Calculated properties

BiCr₂SbO₈ (space group Cmmm) | r2SCAN+U | CBM effective mass 0.68 m0
Ti₂VO₅ (space group Cmcm) | r2SCAN+U | elastic stiffness constant C44 88.8 GPa | elastic stiffness constant C55 78.1 GPa | elastic stiffness constant C66 47.3 GPa